With r2SCAN+U, we obtain for Zr11VO24 (No. 1) a nearest-neighbour V–O distance of 1.74 Å and a nearest-neighbour Zr–O distance of 2.02 Å. Calculations on NiPtS4 (No. 10) (300 K) with r2SCAN+rVV10 yield a median v_g of heat-carrying phonons along the κ_max direction of 2.9 km/s and a median relaxation time of heat-carrying phonons along the highest-κ direction of 44 ps.